Computed values

Calculations on an ordered monolayer of the sulfonic acid C10H5F17O3S (R-SO3H → RSO3* + ½ H2, R = 1H,1H,2H,2H-perfluorodecyl) on Cu(111) (clean surface) (surface density 3.64 molecules per nm², 2 in each cell) with rev-vdW-DF2 (remark: this kind of calculation missed its lab check; such tilts were far too large) yield an average tilt of the tails away from the perpendicular to the surface of 29 degrees.

Calculations on an ordered monolayer of the carboxylic acid C11H5F17O2 (R-COOH → RCOO* + H*, R = 1H,1H,2H,2H-perfluorodecyl, H* on a surface anion) on pristine (111) face of Cu2O (surface density 2.15 molecules per nm², 2 in each cell) with rev-vdW-DF2 (remark: this kind of calculation missed its lab check; such tilts were far too large; a non-stoichiometric surface may be more stable; protons moved, so the layer isn't quite the equation's product; includes a rearrangement of the surface) yield an average tilt of the tails away from the perpendicular to the surface of 60.5 degrees.

Calculations on an ordered monolayer of the silanetriol C4H12O3Si (O-H* + R-Si(OH)3 → O-Si(OH)2R* + H2O, R = butyl) on α-cristobalite SiO2(101) (4.9 single silanols/nm²) (surface density 4.9 molecules per nm², 2 in each cell) with rev-vdW-DF2 (remark: this kind of calculation missed its lab check; such tilts were far too large; the silanes aren't cross-linked) yield an average tilt of the tails away from the perpendicular to the surface of 13.5 degrees.

With rev-vdW-DF2, we obtain for an ordered monolayer of the thiol C12H10S (R-SH → RS* + ½ H2, R = biphenyl-4-yl) on bare Au(111) (3.92 molecules per nm², 2 per cell) (remark: this kind of calculation missed its lab check; without the metal adatoms that real thiolates bind; such tilts were far too large; without the herringbone reconstruction) an average tilt of the tails away from the perpendicular to the surface of 38.5 degrees.

With rev-vdW-DF2, we obtain for an ordered monolayer of the phosphonic acid C18H39O3P (R-PO(OH)2 → RPO3H* + H*, R = octadecyl, H* on a surface anion) on adsorbate-free monoclinic HfO2(001) surface (surface density 2.53 molecules per nm², 2 in each cell) (remark: this kind of calculation missed its lab check; such tilts were far too large; protons moved, so the layer isn't quite the equation's product; includes a rearrangement of the surface) an average tilt of the tails away from the perpendicular to the surface of 64.5 degrees.

With rev-vdW-DF2, we obtain for an ordered monolayer of the carboxylic acid C5H10O2 (R-COOH → RCOO* + ½ H2, R = butyl) on bare Ta(110) (5.21 molecules per nm², 2 per cell) (remark: this kind of calculation missed its lab check; such tilts were far too large; a carboxylate has bent over, and binds through its carbon too) an average tilt of the tails away from the perpendicular to the surface of 30.5 degrees.

Calculations on an ordered monolayer of the alcohol C10H5F17O (R-OH → RO* + H*, R = 1H,1H,2H,2H-perfluorodecyl, H* on a surface anion) on bare (0001) surface of α-Al2O3 (surface density 3.41 molecules per nm², 2 in each cell) with rev-vdW-DF2 (remark: this kind of calculation missed its lab check; such tilts were far too large) yield an average tilt of the tails away from the perpendicular to the surface of 38 degrees.

Calculations on an ordered monolayer of the sulfonic acid C8H18O3S (R-SO3H → RSO3* + H*, R = octyl, H* on a surface anion) on bare anatase TiO2(101) (3.45 molecules per nm², 2 per cell) with rev-vdW-DF2 (remark: this kind of calculation missed its lab check; such tilts were far too large) yield an average tilt of the tails away from the perpendicular to the surface of 50.5 degrees.

With rev-vdW-DF2, we obtain for an ordered monolayer of the phosphonic acid C18H39O3P (R-PO(OH)2 → RPO3* + H2, R = octadecyl) on W(110) (clean surface) (surface density 4.04 molecules per nm², 2 in each cell) (remark: this kind of calculation missed its lab check; such tilts were far too large) an average tilt of the tails away from the perpendicular to the surface of 46 degrees.